Calculated properties

## B diffusion along the Σ11 (332)[1-10] symmetric tilt grain boundary in bcc W
RPBE results
remark: the same calculation in r2SCAN missed its lab check
boron interstitial migration energy in the [1-10] direction: 2.32 eV
boron interstitial migration energy in the [11-3] direction: 1.00 eV